DFT results

When Cr on Hf's site in monoclinic HfO2 (P21/c) (charge +2, spin 1, about C1 symmetry, nucleus: Hf with 7 O at 2.01 to 2.29 Å, 3.93 Å from the atom with the most spin) is calculated with DFT-HSE06 (remark: hardly checked against measurements for such a metal; a lower, rearranged state exists; the isotropic part lacks core polarization), the isotropic hyperfine coupling constant of ¹⁷⁷Hf is -9.02 MHz and the ¹⁷⁷Hf anisotropic hyperfine parameter b (A∥ = a + 2b) is 0.29 MHz.